First-principles data

* surface reaction Mo(CH₃)Cl₃* + H* ⟶ MoCl₃* + CH₄* on the Mo(110) slab: r2SCAN+rVV10//rev-vdW-DF2 (remark: this method puts whole depositions too far uphill; a bond is so stretched that an adsorbate may be little more than its pieces) energy of reaction with all species adsorbed separately 1.12 eV
* surface reaction Si(CH₃)₂(OH)_ads → Si(CH₃)₂_ads + OH_ads over Ru(0001): r2SCAN+rVV10//rev-vdW-DF2 (remark: not checked against measurements) energy of reaction with all species adsorbed separately 0.34 eV
* amorphous SiO₂ surface with an OH density of 4.1 nm⁻², reaction Ru(tmm)(CO)3 → Ru(tmm)(CO)2* + CO (Ru(tmm)(CO)3 = tricarbonyl(trimethylenemethane)ruthenium) at a full inhibitor layer of methanesulfonic acid (bound by MeSO3H + OH* → CH3SO3* + H2O; 3.4 per nm²), less one molecule per cell,, 1.45 nm² cell: r2SCAN+rVV10 (remark: not checked against measurements; a product has no bond to the surface, and might desorb; one patch of a glass that a learned potential made; the slab has a lower form) ΔE, separated reactants → adsorbed products 1.05 eV, overall reaction energy, separated reactants to separated products 1.31 eV